{"compound": "monoclinic ditellurium pentoxide (Te2O5)", "space_group": "P21, monoclinic", "method": "diffusion Monte Carlo on cohesion (with LDA's fixed nodes, against r2SCAN+rVV10)", "diffusion Monte Carlo correction to the cohesive energy [eV/atom]": -0.47}
{"compound": "orthorhombic rubidium pentafluoroantimonate (Rb2SbF5)", "space_group": "Cmcm, orthorhombic", "method": "diffusion Monte Carlo on cohesion (with LDA's fixed nodes, against r2SCAN)", "diffusion Monte Carlo correction to the cohesive energy [eV/atom]": 0.00}
{"compound": "monoclinic sodium closo-dodecaborate", "method": "diffusion Monte Carlo on cohesion (with LDA's fixed nodes, against r2SCAN)", "diffusion Monte Carlo correction to the cohesive energy [eV/atom]": -0.07}
{"compound": "ilmenite sodium antimonate", "method": "diffusion Monte Carlo on cohesion (with LDA's fixed nodes, against r2SCAN)", "diffusion Monte Carlo correction to the cohesive energy [eV/atom]": 0.08}
{"compound": "tetragonal MgBeSi2P4", "space_group": "I-4, tetragonal", "method": "diffusion Monte Carlo on cohesion (with LDA's fixed nodes, against r2SCAN)", "diffusion Monte Carlo correction to the cohesive energy [eV/atom]": -0.07}
{"compound": "gamma-dicalcium silicate", "space_group": "Pnma, orthorhombic", "method": "diffusion Monte Carlo on cohesion (with LDA's fixed nodes, against r2SCAN+rVV10)", "diffusion Monte Carlo correction to the cohesive energy [eV/atom]": -0.16}
{"compound": "tetragonal ordered AlAs0.5P0.5", "space_group": "P-4m2, tetragonal", "method": "diffusion Monte Carlo on cohesion (with LDA's fixed nodes, against r2SCAN+rVV10)", "diffusion Monte Carlo correction to the cohesive energy [eV/atom]": -0.18}
{"compound": "rhombohedral selenium (Se)", "space_group": "R-3, rhombohedral", "method": "diffusion Monte Carlo on cohesion (with LDA's fixed nodes, against r2SCAN+rVV10)", "diffusion Monte Carlo correction to the cohesive energy [eV/atom]": -0.22}
{"compound": "cubic Rb2LiSbCl6", "space_group": "Fm-3m, cubic", "method": "diffusion Monte Carlo on cohesion (with LDA's fixed nodes, against r2SCAN)", "diffusion Monte Carlo correction to the cohesive energy [eV/atom]": 0.00}
{"compound": "rhombohedral KNa2YI6", "space_group": "R3, rhombohedral", "method": "diffusion Monte Carlo on cohesion (with LDA's fixed nodes, against r2SCAN+rVV10)", "diffusion Monte Carlo correction to the cohesive energy [eV/atom]": -0.01}
{"compound": "monoclinic magnesium metaborate (MgB2O4)", "space_group": "C2/c, monoclinic", "method": "diffusion Monte Carlo on cohesion (with LDA's fixed nodes, against r2SCAN)", "diffusion Monte Carlo correction to the cohesive energy [eV/atom]": -0.02}
{"compound": "beta-silicon carbide", "method": "diffusion Monte Carlo on cohesion (with LDA's fixed nodes, against r2SCAN)", "diffusion Monte Carlo correction to the cohesive energy [eV/atom]": 0.04}
{"compound": "monoclinic Sr3B2S6", "space_group": "C2/c, monoclinic", "method": "diffusion Monte Carlo on cohesion (with LDA's fixed nodes, against r2SCAN+rVV10)", "diffusion Monte Carlo correction to the cohesive energy [eV/atom]": -0.16}
{"compound": "Mg2C3", "space_group": "C2/m", "method": "diffusion Monte Carlo on cohesion (with LDA's fixed nodes, against r2SCAN)", "diffusion Monte Carlo correction to the cohesive energy [eV/atom]": -0.10}
{"compound": "trigonal Ba2TeCl2", "space_group": "P-3m1, trigonal", "method": "diffusion Monte Carlo on cohesion (with LDA's fixed nodes, against r2SCAN)", "diffusion Monte Carlo correction to the cohesive energy [eV/atom]": 0.07}
{"compound": "Ca2SbH", "space_group": "P4/nmm", "method": "diffusion Monte Carlo on cohesion (with LDA's fixed nodes, against r2SCAN)", "diffusion Monte Carlo correction to the cohesive energy [eV/atom]": -0.15}
{"compound": "AlAsO4", "space_group": "I-4", "method": "diffusion Monte Carlo on cohesion (with LDA's fixed nodes, against r2SCAN)", "diffusion Monte Carlo correction to the cohesive energy [eV/atom]": 0.09}
{"compound": "rhombohedral boron suboxide (B6O)", "space_group": "R-3m, rhombohedral", "method": "diffusion Monte Carlo on cohesion (with LDA's fixed nodes, against r2SCAN)", "diffusion Monte Carlo correction to the cohesive energy [eV/atom]": -0.15}
{"compound": "orthorhombic Li2SiSe3", "space_group": "Cmc21, orthorhombic", "method": "diffusion Monte Carlo on cohesion (with LDA's fixed nodes, against r2SCAN)", "diffusion Monte Carlo correction to the cohesive energy [eV/atom]": 0.08}
{"compound": "Ba2Ca(PO4)2", "space_group": "C2/m", "method": "diffusion Monte Carlo on cohesion (with LDA's fixed nodes, against r2SCAN)", "diffusion Monte Carlo correction to the cohesive energy [eV/atom]": -0.11}
{"compound": "Ruddlesden-Popper Ba3Zr2S7", "space_group": "I4/mmm, tetragonal", "method": "diffusion Monte Carlo on cohesion (with LDA's fixed nodes, against r2SCAN+rVV10)", "diffusion Monte Carlo correction to the cohesive energy [eV/atom]": -0.15}
{"compound": "orthorhombic BaB2Se6", "space_group": "Cmce, orthorhombic", "method": "diffusion Monte Carlo on cohesion (with LDA's fixed nodes, against r2SCAN)", "diffusion Monte Carlo correction to the cohesive energy [eV/atom]": -0.04}
{"compound": "fluor-topaz (Al2SiO4F2)", "method": "diffusion Monte Carlo on cohesion (with LDA's fixed nodes, against r2SCAN)", "diffusion Monte Carlo correction to the cohesive energy [eV/atom]": 0.00}
{"compound": "As2TeSe2", "space_group": "Pmn21", "method": "diffusion Monte Carlo on cohesion (with LDA's fixed nodes, against r2SCAN)", "diffusion Monte Carlo correction to the cohesive energy [eV/atom]": 0.02}